Simulation summary

r²SCAN+rVV10 run on BCl3 adsorbate on a hydroxylated α-Al2O3(0001) surface with a bridging OH coverage of 15.3 per nm², not dissociated, surface concentration 0.73E14 cm-2 (remark: a bond of the surface opens) finished: deformation energy of the substrate = 1.37 eV, deformation energy of the adsorbate = 2.09 eV, interaction energy of adsorbate and substrate frozen in their adsorbed geometries = -4.95 eV, E_ads,nl (nonlocal dispersion part of the adsorption energy) = -0.35 eV, zero-point energy change upon adsorption (ΔZPE) = 0.03 eV, largest harmonic wavenumber of the adsorbed species = 945 cm-1
PBE0-D3(BJ)//ωB97X-D3(BJ) run on gas-phase formation of Ti(SiCl3)Cl3 and HCl from TiCl4 and SiHCl3 by silylation (remark: not checked against measurements) finished: enthalpy of activation at 298 K (singlet pathway, from separated reactants) = 178.0 kJ/mol
optB88-vdW//r²SCAN+rVV10 run on bare Mo(110), reaction SiH3(NiPr2) → C6H16NSi* + H* (by C-H scission; SiH3(NiPr2) = (diisopropylamino)silane), 1.12 nm² cell (remark: not checked against measurements) finished: E(adsorbed products) − E(separated reactants) = -2.73 eV
DD-r²SCAN run on BN (F-43m), N(i) defect, lowest formation energy configuration for each q (remark: not checked against measurements) finished: relaxation volume of the defect with charge -1, electron chemical potential at the VBM = 11.5 Å3, defect relaxation volume in charge state -1 at EF = E_CBM = 10.9 Å3, minimum dE_f/dε over defect orientations for biaxial tensile strain in the (001) plane, q = -1, EF at the VBM = -617 meV/%, maximum dE_f/dε over defect orientations for biaxial tensile strain in the (001) plane, q = -1, EF at the VBM = -151 meV/%, dE_f/dε for uniaxial stress ∥ [110] (ε > 0 in tension, q = -1, EF = E_VBM, min. over orientations) = -311 meV/%, maximum strain derivative of the defect formation energy over orientations, uniaxial tension along [110], charge state -1, Fermi level at the VBM = -76 meV/%
rev-vdW-DF2 run on p(2×2) asymmetric-dimer phase of bare Si(100), band of the antisymmetric Si-C stretch of CH3 bonded to Si (mixed with the rock of CH3 bonded to Si; one mode per cell) at the reacting site after the step SiMe3(NMe2) → SiMe3* + NMe2*, cell covering 1.2 square nanometres (remark: the product may have lower forms) finished: mean bond distance of the stretching bonds = 1.887 Å
r²SCAN+rVV10 run on bare Ru(0001), band of the symmetric Ru-F stretch of F bonded to three Ru (one mode per cell) at the reacting site before the step F* + H* → HF (earlier: HF dissociates at a bond to H), 1.0 nm² cell finished: mean bond distance of the stretching bonds = 2.251 Å, Cartesian harmonic force constant k coupling the two atoms along their bond = 2.1 eV/Å²
r²SCAN run on non-crystalline In–Ga–Zn oxide with [In]:[Ga]:[Zn] = 2:1:2, In atom (neighbours O at 2.07, 2.08, 2.14, 2.17 and 2.23 Å; nearest metal In at 3.26 Å), non-defective cell, melt-quench realization 2 (remark: not checked against measurements; a learned potential made the glass) finished: In 1s BE shift (initial state only) vs. mean In BE of the defect-free film = -0.01 eV
HSE06 run on missing oxygen atom in amorphous In-Zn oxide with an In-to-Zn atomic ratio of 1:5, sample mean (remark: a learned potential made the glass; not checked against measurements) finished: percolation barrier for migration, referenced to the deepest site, charge +2 = 1.34 eV